Calculated properties

With vdW-DF2, we obtain for Mg3Zn2O5 (R-3m) an E<sub>form</sub> of -2.6 eV/atom.